1. berlinite (AlPO4): r2SCAN magnetization M 0.00 Bohr magnetons per atom
2. 12R-Ba4CeMn3O12: r2SCAN formation energy -2.84 eV atom⁻¹
3. cubic PbBr2 [Fm-3m, no. 225]: r2SCAN+rVV10 magnetization M 0.00 Bohr magnetons per atom
4. monoclinic Li2BeB2O5 [C2, no. 5]: HSE06 formation energy -2.46 eV atom⁻¹